Formula  Symmetry  Case  Method  Remark  Relaxation energy (charge +3, from the geometry of charge +2) [eV]  Huang Rhys factor (charge +3, from the geometry of charge +2)  Effective phonon energy (charge +3, along the +3/+2 configuration coordinate) [meV]  Relaxation energy (charge +2, from the geometry of charge +3) [eV]  Huang Rhys factor (charge +2, from the geometry of charge +3)  Effective phonon energy (charge +2, along the +3/+2 configuration coordinate) [meV]
monoclinic HfO2  No. 14  Ag interstitial, net spin 0 μB at charge +3 and 1 μB at charge +2  HISS  such values missed their lab check  1.18  23  45  1.32  28  43